First-principles data

Q: What does GFN1-xTB (tight binding) give for Pb5STe2Se2 (Imm2) (remark: doubtful: the cell and its end members may not have kept one structure)?
A: The ΔE_mix vs. Immm Pb₅SSe₄ and Immm Pb₅STe₄ is 18.15 meV per atom.